compound & symmetry & case & method & result \\
\hline
Sr2Ac2N3H & R-3m & temperature: 300 & PET-OMat, anharmonic (SCPH), on a structure that the potential relaxed and DFT didn't & minimum static SCPH frequency in the supercell at room temperature with a machine-learning interatomic potential 9 1/cm; lowest cell-doubling ω$_{static}$ (SCPH, 300 K, MLIP) 9 1/cm; static ω(Γ) of the lowest optical mode, if IR-active, at room temperature (SCPH, MLIP) 17 1/cm; degree of anharmonicity σ at room temperature from SCPH with a machine-learning potential 0.33; F$_{vib}$(300 K, SCPH, MLIP) -9.5 meV per atom; lowest temperature of dynamical stability from SCPH with an MLIP 250 K \\
BaPb$_2$Sn$_2$Te$_5$ & C2/m, No. 12 & temperature: 300 & PET-OMAD, anharmonic (SCPH) (on a structure that the potential relaxed and DFT didn't) & minimum static SCPH frequency in the supercell at room temperature with a machine-learning interatomic potential 15 1/cm; lowest cell-doubling ω$_{static}$ (SCPH, 300 K, MLIP) 20 1/cm; static ω(Γ) of the lowest optical mode, if IR-active, at room temperature (SCPH, MLIP) 24 1/cm; degree of anharmonicity σ at room temperature from SCPH with a machine-learning potential 0.36; F$_{vib}$(300 K, SCPH, MLIP) -88.1 meV per atom; lowest temperature of dynamical stability from SCPH with an MLIP 50 K \\
SrBiO$_2$I & Cmcm, No. 63 & temperature: 300 & PET-MAD, anharmonic (SCPH), on a structure that the potential relaxed and DFT didn't & minimum static SCPH frequency in the supercell at room temperature with a machine-learning interatomic potential 17 1/cm; lowest cell-doubling ω$_{static}$ (SCPH, 300 K, MLIP) 27 1/cm; static ω(Γ) of the lowest optical mode, if IR-active, at room temperature (SCPH, MLIP) 52 1/cm; degree of anharmonicity σ at room temperature from SCPH with a machine-learning potential 0.23; F$_{vib}$(300 K, SCPH, MLIP) -17.1 meV per atom; lowest temperature of dynamical stability from SCPH with an MLIP 0.0 K \\
NaCuSe & Cmcm, No. 63 & temperature: 300 & PET-MAD, anharmonic (SCPH), on a structure that the potential relaxed and DFT didn't & minimum static SCPH frequency in the supercell at room temperature with a machine-learning interatomic potential 16 1/cm; lowest cell-doubling ω$_{static}$ (SCPH, 300 K, MLIP) 16 1/cm; degree of anharmonicity σ at room temperature from SCPH with a machine-learning potential 0.33; F$_{vib}$(300 K, SCPH, MLIP) -49.0 meV per atom; lowest temperature of dynamical stability from SCPH with an MLIP 0.0 K \\
ZnSnSb$_2$ & I$\bar{4}$2d, No. 122 & temperature: 300 & PET-MAD, anharmonic (SCPH), on a structure that the potential relaxed and DFT didn't & minimum static SCPH frequency in the supercell at room temperature with a machine-learning interatomic potential 28 1/cm; lowest cell-doubling ω$_{static}$ (SCPH, 300 K, MLIP) 39 1/cm; static ω(Γ) of the lowest optical mode, if IR-active, at room temperature (SCPH, MLIP) 54 1/cm; degree of anharmonicity σ at room temperature from SCPH with a machine-learning potential 0.20; F$_{vib}$(300 K, SCPH, MLIP) -46.6 meV per atom; lowest temperature of dynamical stability from SCPH with an MLIP 0.0 K \\
CuScS$_2$ & R$\bar{3}$m, No. 166 & temperature: 300 & PET-MAD, anharmonic (SCPH), on a structure that the potential relaxed and DFT didn't & minimum static SCPH frequency in the supercell at room temperature with a machine-learning interatomic potential -10 1/cm; lowest cell-doubling ω$_{static}$ (SCPH, 300 K, MLIP) -10 1/cm; static ω(Γ) of the lowest optical mode, if IR-active, at room temperature (SCPH, MLIP) 72 1/cm; anharmonicity score σ^A with quantum zero-point fluctuations at room temperature from SCPH using an MLIP 0.30; anharmonicity measure σ^A at room temperature without zero-point motion (SCPH, machine-learned potential) 0.30 \\
AgCaCl$_3$ & C2/m, No. 12 & temperature: 300 & PET-OMAD, anharmonic (SCPH) (on a structure that the potential relaxed and DFT didn't) & minimum static SCPH frequency in the supercell at room temperature with a machine-learning interatomic potential -7 1/cm; lowest cell-doubling ω$_{static}$ (SCPH, 300 K, MLIP) -7 1/cm; degree of anharmonicity σ at room temperature from SCPH with a machine-learning potential 0.42; F$_{vib}$(300 K, SCPH, MLIP) -45.6 meV per atom \\
NaInSnO$_4$ & Imma, No. 74 & temperature: 300 & PET-MAD, anharmonic (SCPH), on a structure that the potential relaxed and DFT didn't & minimum static SCPH frequency in the supercell at room temperature with a machine-learning interatomic potential 55 1/cm; lowest cell-doubling ω$_{static}$ (SCPH, 300 K, MLIP) 55 1/cm; static ω(Γ) of the lowest optical mode, if IR-active, at room temperature (SCPH, MLIP) 84 1/cm; degree of anharmonicity σ at room temperature from SCPH with a machine-learning potential 0.22; F$_{vib}$(300 K, SCPH, MLIP) 35.9 meV per atom; lowest temperature of dynamical stability from SCPH with an MLIP 0.0 K \\